First-principles data

- gas-phase DEA reaction WH$_2$Cl + e⁻ → WHCl + H⁻: B2GP-PLYP-D3(BJ)//ωB97X-D3(BJ) (remark: not checked against measurements) thermochemical threshold at 0 K 2.41 eV